HSE06 on r2SCAN geometries gives an O atom (bonded to 2 Ga and 1 Zn; 3.50 Å from the defect) at an O vacancy holding two H (charge 0; as two H on metals; the missing O was bonded to 2 Ga and 1 Zn; nearest metals Ga at 1.9 Å, Zn at 2.1 Å, Ga at 2.5 Å, Ga at 3.1 Å and Zn at 3.4 Å) in amorphous InGaZnO4 (remark: such values missed their lab check; a learned potential made the glass) a C_Q(¹⁷O) of 4.38 MHz.
HSE06 on r2SCAN geometries gives an O atom (bonded to 2 In and 1 Ga; 3.46 Å from the defect) at interstitial H (charge -1; as H on metal; nearest metals In at 1.7 Å, In at 2.0 Å, Ga at 3.2 Å, Ga at 3.5 Å and In at 3.5 Å) in amorphous In-Ga oxide (In:Ga = 1:1) (remark: such values missed their lab check; a learned potential made the glass; usually not the lowest form at this charge; includes a lasting rearrangement of the glass) a C_Q(¹⁷O) of 5.45 MHz.
r²SCAN gives an O atom (bonded to 3 In and 1 Ga; to 2 In and 1 Ga without the defect; 2.72 Å from the defect) at an O vacancy holding one H (charge +1; as H on metal; the missing O was bonded to 4 In; nearest metals In at 2.0 Å, In at 2.3 Å, In at 2.4 Å, In at 2.4 Å and In at 3.4 Å) in amorphous indium gallium zinc oxide with an atomic ratio of In:Ga:Zn = 3:1:2 (remark: such values missed their lab check; a learned potential made the glass; the structure isn't a minimum in HSE06; includes a lasting rearrangement of the glass; the sign means little, as η is near 1) a C_Q(¹⁷O) of -2.38 MHz and an EFG tensor asymmetry of 0.94.
LAK on r2SCAN geometries predicts that an O atom (bonded to 1 In, 2 Ga and 1 Zn; 2.50 Å from the defect) at an O vacancy (charge +2; the missing O was bonded to 2 In, 1 Ga and 1 Zn; nearest metals Ga at 2.1 Å, In at 2.3 Å, Zn at 2.5 Å, In at 2.7 Å and Ga at 3.6 Å) in amorphous In-Ga-Zn oxide (In:Ga:Zn = 1:3:2) (remark: such values missed their lab check; a learned potential made the glass; includes a lasting rearrangement of the glass; the sign means little, as η is near 1) has a C_Q(¹⁷O) of 1.19 MHz.
LAK on r2SCAN geometries predicts that an O atom (bonded to 1 In, 1 Ga and 2 Zn at 1.89 to 2.20 Å) in amorphous indium gallium zinc oxide with an atomic ratio of In:Ga:Zn = 1:2:1 (quenched sample no. 1, free of defects) (remark: such values missed their lab check; a learned potential made the glass) has a C_Q(¹⁷O) of -2.61 MHz.
r2SCAN with semicore states gives an O atom (bonded to 2 Ga and 1 Zn at 1.82 to 2.03 Å) in amorphous In-Ga-Zn oxide (In:Ga:Zn = 1:1:2) (defect-free, quenched sample 5) (remark: such values missed their lab check; a learned potential made the glass) a C_Q(¹⁷O) of 5.32 MHz.
r²SCAN predicts that an O atom (bonded to 1 In and 2 Zn; 3.36 Å from the defect) at an O vacancy holding one H (charge -1; as H on metal; the missing O was bonded to 2 In, 1 Ga and 1 Zn; nearest metals In at 2.0 Å, Zn at 2.0 Å, Ga at 2.5 Å, In at 2.6 Å and Zn at 3.1 Å) in amorphous In-Ga-Zn oxide (In:Ga:Zn = 1:3:6) (remark: such values missed their lab check; a learned potential made the glass; the structure isn't a minimum in HSE06; metals trap two of the electrons, and in HSE06 such forms are almost never as stable as charge +1; includes a lasting rearrangement of the glass) has a C_Q(¹⁷O) of 4.79 MHz and an EFG tensor asymmetry of 0.76.